compound & symmetry & system & functional & shortest distance from O to the nearest O [Å] & shortest distance from O to the nearest Ir [Å] & shortest distance from Ir to the nearest Ir [Å] \\
\hline
Ir & Fm$\bar{3}$m & randomly distributed O interstitials, 5.8 for every 100 atomic sites of the perfect crystal & DFT-PBEsol & 2.65 & 1.94 & 2.45 \\